- GdScSi2 (gadolinium scandium silicide) (Amm2, no. 38), point defect Vac_Si^{×} (site 2 of 2), 28-atom cell, from the pure elements: r²SCAN (remark: doubtful: it includes the strain energy of another functional's geometry) E_f 2.4 eV
- ordered Sn0.125Ge0.75Si0.125 (P3m1, no. 156), point defect Ge_Sn^{×}, 32-atom cell, from the pure elements: GGA-PBE (remark: doubtful: it includes the strain energy of another functional's geometry) E_f -0.6 eV
- ordered Pt2Ge0.5Si0.5 (C2/m, no. 12), point defect Pt_Ge^{×}, 24-atom cell, from the pure elements: GGA-PBEsol E_f 2.5 eV
- HfSSe, point defect Vac_Se^{×} in a sheet, 36-atom cell, from the pure elements: PET-OMat-S (machine-learned potential) E_f 2.7 eV